Computed values

| compound | symmetry | functional | magnetisation [T] | spin polarisation at Fermi level [%] |
|---|---|---|---|---|
| AuRh2Pu | P4/mmm, no. 123 | r2SCAN meta-GGA | 0.65 | 60 |